## orthorhombic BeCd$_{4}$Se$_{3}$Te$_{2}$ [#44], external pressure of 1 GPa
hybrid DFT (HSE06) results
remark: without LO-TO splitting
highest-frequency Γ mode without LO–TO splitting: 451 cm-1

## LaZnSi [P63/mmc]
PET-OMat-S (machine-learned potential) results
min. optical phonon freq. at Γ (imag. as negative): 87.17 cm-1

## CsK2Nb3O9 [P3m1]
DFT-PBEsol results
θ$_{D}$^el: 327.7 K

## IF3 [Cmc21]
DFT (LDA) results
remark: doubtful
min. optical phonon freq. at Γ (imag. as negative): 101.7 cm-1

## LuZrGe [P4/nmm]
DFT-PBEsol results
formation energy from the elements: -0.74 eV atom⁻¹

## Mg2STe [R3m]
HISS+SOC results
computed energy gap: 2.37 eV

## tetragonal TiNi$_{2}$Al [#139]
optB86b-vdW results
electronic density of states near the Fermi level (within about 0.4 eV): 0.780 states/eV per atom

## Ag2MgSiTe4 [No. 121]
r2SCAN+rVV10 results
average volume per atom: 30.8 Å³ per atom